## pristine TiN(100) against an amorphous SiO2 surface carrying 4.1 OH groups per nm², initial uptake of bis(cyclopentadienyl)ruthenium after the inhibitor trimethoxy(propyl)silane (100 Pa; a full layer wherever it stays), precursor at 10 Pa
transition-state theory on optB88-vdW//r2SCAN+rVV10 (no better than guessing on published processes) results
remark: r2SCAN+rVV10 missed its lab check on sticking probabilities; first steps on ideal surfaces, not a film's selectivity; one patch of a glass that a learned potential made; the slab has a lower form; this approach missed its lab check on selectivity; uptake on TiN(100) may be too high
log₁₀(r(TiN(100))/r(SiO2)), T = 150 °C: -7.6